Computed values

When Si on Al's site next to Si on Al's site in θ-Al2O3 (C2/m) (charge +1, spin 1/2, on the Al site with 4 O at a mean 1.77 Å and the Al site with 4 O at a mean 1.77 Å, about Cs symmetry, nucleus: O with 1 Si at 1.71 Å and 3 Al at 2.00 to 2.06 Å, 1.71 Å from the atom with the most spin, mean of 2 alike) is calculated with HSE06 hybrid DFT (remark: this charge is never the stable one), the ¹⁷O A-tensor eigenvalue of smallest magnitude is -57.3 MHz, the oxygen-17 hyperfine interaction tensor eigenvalue with the middle absolute value is -57.6 MHz, the ¹⁷O HFC principal value A_ii (greatest in magnitude) is -79.3 MHz and the core correction A_1c to the ¹⁷O Fermi-contact hyperfine coupling is 4.62 MHz.
When a foreign Bi atom on the (111) crystal face of copper (Cu) (Fm-3m) (Bi substituting for a mid-terrace surface Cu atom on unreconstructed vicinal (332), close-packed B-type steps (triangular microfacet), terrace width 11.7 Å, one Bi per 7.6 Å of step) is calculated with DFT (PBEsol), the height h above the ideal (unrelaxed) terrace is 0.89 Å and the minimum Bi-Cu distance is 2.72 Å.
We ran r2SCAN meta-GGA on zirconium-doped Zn2SnO4 (P4122) (Zr on 3.12% of Zn sites, 7.7 × 10²⁰ Zr atoms per cm³) (neutral dopant in a periodic supercell, site coordinated by 6 O, undoped r2SCAN lattice parameters, site symmetry 2, without SOC) (remark: not checked against measurements; another form is close in energy, and other methods may prefer it) and found that its v_doped/v_undoped (band velocity at the Fermi surface, supercell folding corrected) is 0.98, its retained spectral weight (unfolded band, Fermi surface) is 98 %, its zirconium admixture in the band at the Fermi energy is 0.5 % and its replaced-atom character of the undoped band at the Fermi surface is 0.5 %.
We ran r²SCAN molecular dynamics on the recoil ejection of SiF from the surface of dimerized Si(100) (2×1) carrying 0.8 F atoms/nm² on former Cl sites of an adlayer of one Cl per dimer atom (8.288 eV of recoil energy imparted along the outward normal to the entire SiF moiety, attached via 3 Si–Si bonds with its Si lying 1.95 Å beneath the topmost atom, 1.18 nm² simulation cell, 0 K, single run) and found that its maximum attractive force on the departing SiF is 4.81 eV/Å, its distance risen by the SiF when the restoring force peaks is 1.18 Å, its off-normal angle of the SiF trajectory as it gets clear of the surface is 16 °, its surface-parallel component of the SiF translational energy at escape is 0.06 eV, its E_kin (rot. + vib.) of the outgoing SiF as it escapes the surface is 0.16 eV and its E_kin of the slab at the instant the ejected SiF clears the surface is 0.62 eV.
When an O vacancy holding one H (charge 0; as H on metal; the missing O was bonded to 1 In and 2 Zn; nearest metals Zn at 1.8 Å, Zn at 1.9 Å, In at 2.5 Å, Zn at 2.8 Å and In at 3.0 Å) in amorphous 1:1:4 indium-gallium-zinc oxide is calculated with HSE06 hybrid DFT (remark: not checked against measurements; a learned potential made the glass), the energy with respect to the mean of the two adjacent charge states (positive means this state is never stable) is 1.15 eV.
We ran optB88-vdW//rev-vdW-DF2 on the surface reaction WBr5(ads) + B(ads) → WBr4(ads) + BBr(ads) on W(110) (remark: the same calculation in rev-vdW-DF2 missed its lab check; close to its periodic image, so may depend on the cell's size; the path's real top is probably higher; only an estimate, as no saddle converged; further bonds break past the saddle) and found that its activation energy relative to the separately adsorbed reactants is 0.41 eV.
We ran r2SCAN meta-GGA on C on Si's site next to a vacancy of O in α-quartz SiO2 (P3221) (net spin 1 μB at charge +1 and 0 μB at charge 0, in a metastable form at charge +1) (remark: one charge is never the lowest (negative U); other motions may carry the capture; one vibration describes it poorly; from an extrapolated curve; such barriers missed their lab check, and real ones can be far lower) and found that its non-radiative electron-capture barrier by Marcus theory, starting from charge state +1 is 0.12 eV.
When an O atom (bonded to 2 In and 1 Zn; 3.79 Å from the defect) at interstitial H (charge -1; as a hydroxyl; nearest metals Zn at 2.5 Å, Zn at 2.6 Å, Zn at 2.7 Å, Zn at 2.7 Å and In at 2.9 Å) in indium zinc oxide (amorphous, 1 In per 3 Zn) is calculated with HSE06 on r²SCAN geometries (remark: such values missed their lab check; a learned potential made the glass; it may ionize in a larger cell; metals trap two of the electrons, and in HSE06 such forms are almost never as stable as charge +1; includes a lasting rearrangement of the glass), the ¹⁷O NMR quadrupolar coupling parameter C_Q is 4.93 MHz.
When the AlI3* → AlI2* + I* reaction on dmap-precovered (2.4 dmap/nm²) NiAl(110) with Al/Ni termination (1.64 nm² cell, dmap: 1-dimethylamino-2-propoxide) is calculated with RPBE//rev-vdW-DF2 (remark: the layer has a lower arrangement that the search missed; the saddle has no imaginary mode on a rigid slab; any barrier to entering the layer is left out), the transition-state energy relative to the gas-phase reactant is 0.50 eV.
When an O atom (bonded to 4 Zn; 3.60 Å from the defect) at an O vacancy holding one H (charge -1; as H on metal; the missing O was bonded to 1 Ga and 2 Zn; nearest metals Ga at 1.5 Å, Zn at 1.5 Å, Zn at 1.9 Å, Zn at 3.1 Å and Zn at 3.2 Å) in gallium zinc oxide (amorphous, 1 Ga per 5 Zn) is calculated with r2SCAN meta-GGA (remark: not checked against measurements; a learned potential made the glass; it may ionize in a larger cell; metals trap two of the electrons, and in HSE06 such forms are almost never as stable as charge +1; without the cell's charged background, about 0.2 eV higher per unit of positive charge; with the core hole its sign may differ), the O 1s binding energy shift in the initial-state approximation, relative to the O mean in the pristine film is -0.60 eV and the ΔE_B(O 1s, initial state) with respect to the same site in the defect-free cell is -0.03 eV.
We ran PBEsol on r²SCAN geometries on zirconium on the molybdenum site (Zr_Mo) in molybdenum monocarbide (MoC) (P-6m2) (remark: not checked against measurements) and found that its heat of solution of zirconium (references: bulk Zr and bulk Mo) is 0.90 eV.
When carbon on the nitrogen site next to gallium on the aluminum site (C_N–Ga_Al) in w-aluminum nitride (charge 0, spin 1/2, about C1 symmetry, nucleus: Al with 3 N at 1.88 to 1.91 Å and 1 C at 1.94 Å, 1.94 Å from the atom with the most spin) is calculated with r²SCAN on HSE06 geometries, the e²qQ/h of ²⁷Al is 4.28 MHz and the local spin population from Voronoi analysis is 0.008 electrons.
We ran r²SCAN ΔSCF on a molybdenum monovacancy next to hydrogen at an interstitial site (V_Mo–H_i) in molybdenite (molybdenum disulfide) (P63/mmc) (2H polytype, at the measured lattice, charge -3, atom: Mo with 6 S at 2.35 to 2.41 Å, 3.2 Å from the defect) (remark: such values missed their lab check, which had only other elements) and found that its final-state contribution to the Mo 3d core-level shift relative to the perfect crystal is -0.09 eV.
When the reaction Al(N(CH3)2)I2* → Al(N(CH3)2)I* + I* on Al/Cu-terminated η2-CuAl(001) (axes b < c < a) is calculated with harmonic transition-state theory on r²SCAN+rVV10//rev-vdW-DF2 (remark: the same calculation in rev-vdW-DF2 missed its lab check on barriers), the 200 °C forward rate constant, log10(k/s⁻¹) is 8.7, the 300 °C forward rate constant, log10(k/s⁻¹) is 9.4, the 400 °C forward rate constant, log10(k/s⁻¹) is 9.8, the base-10 logarithm of the per-site reverse rate constant in s⁻¹ at 300 °C and unit coverages is 8.4 and the log10 of the reactive sticking coefficient at 300 °C is 0.0.
We ran rev-vdW-DF2 on an ordered monolayer of the phosphonic acid C12H27O3P (R-PO(OH)2 → RPO3H* + ½ H2, R = dodecyl) on clean tetragonal W2N(001) with the β-Mo2N structure (packing density 3.64 molecules/nm², 2 per supercell) (remark: not checked against measurements) and found that its substrate work function before coating is 4.23 eV.
We ran G0W0 from r²SCAN + r²SCAN relaxation energies on interstitial Ta in cubic Sc2O3 (Ia-3) (remark: a lower state may be missing; spin-orbit coupling matters here, and is left out; less sure for a partly filled d or f shell; an unsure finite-size correction; the host's gap may be too narrow; not converged with the cell's size; not checked against measurements) and found that its (5+/4+) charge transition level above the VBM is 2.85 eV.